Calculated properties

| compound | space group | method | result |
|---|---|---|---|
| Rb3LaV2O8 | P2_1/m, monoclinic | r2SCAN shifted to the HSE06 gap | refractive index at long wavelengths 1.85; electronic permittivity 3.43; refractive index at 589 nm 1.89; birefringence at long wavelengths 0.015; birefringence at 589 nm 0.016; Abbe number 32 |
| cubic double perovskite Sr2MgTeO6 | Fm-3m | r2SCAN shifted to the HSE06 gap | refractive index at long wavelengths 1.83; electronic permittivity 3.35; refractive index at 589 nm 1.85; Abbe number 53; onset of direct absorption at 1 per μm 5.39 eV; calculated onset above band gap 0.90 eV |